Calculated properties

* [Co(H₂O)₆]³⁺(aq), six-coordinate octahedral, total spin 0: B3LYP-D4/C-PCM with no outer waters bond length R(Co–OH₂) 1.911 Å